## amorphous SiO2 with 4.1 OH per nm², tricarbonyl(cycloheptatriene)molybdenum adsorbed, 1.45 nm² cell
transition-state theory on r²SCAN+rVV10 results
remark: not checked against measurements; one patch of a glass that a learned potential made; the slab has a lower form
Arrhenius activation energy of molecular desorption at 250 °C: 1.04 eV
log10 of the prefactor of molecular desorption in s⁻¹ at 250 °C: 19.2
log10 of the molecular desorption rate constant in s⁻¹ at 150 °C: 6.8
log10 of the molecular desorption rate constant in s⁻¹ at 250 °C: 9.2
log10 of the molecular desorption rate constant in s⁻¹ at 350 °C: 10.8
log10 of the molecular desorption rate constant in s⁻¹ at 450 °C: 11.9